Calculated properties

Task: estimate the HSE06@PBE result for a sheet of diindium pentatelluride [Cmc2$_{1}$] (1 layer thick).
Answer: calculated bandgap 1.65 eV